First-principles data

Task: estimate the PBE+D4 result for AgKSb2S4 (100) (C2) (17.1 Å film).
Answer: ionization potential 5.00 eV

Q: What does SCAN give for a sheet of MoO3-II (P21/m) (2 layers)?
A: The ionization potential is 8.88 eV.
In experiments on MoO3 (Pnma), the ionisation energy is 9.5 eV.

Q: What does DFT-HSE06 give for CdCs2F4 (001) (I4/mmm) (14.9 Å film)?
A: The ionization potential is 6.93 eV.

Q: What does DFT (LDA) give for the (110) surface of CuTlSe2 (I-42d) (6.2 Å film)?
A: The ionization potential is 5.19 eV.

Task: estimate the DFT-PBEsol result for SrBaPI (11-20) (R3m) (6.9 Å film).
Answer: ionization potential 3.08 eV

Task: estimate the DFT-PBEsol result for ordered Mg0.25Zn0.75O (11-20) (P3m1) (6.5 Å film).
Answer: ionization potential 5.92 eV

Task: estimate the DFT-PBE result for GaInScN3 (11-20) (P3m1) (9.5 Å film).
Answer: ionization potential 4.47 eV

Q: What does HSE06@PBE give for the (001) surface of rock-salt PbTe (Fm-3m) (9.7 Å film)?
A: The ionization potential is 4.80 eV.
When PbTe (Fm-3m) is measured, the ionisation energy is 5 eV (photoemission threshold).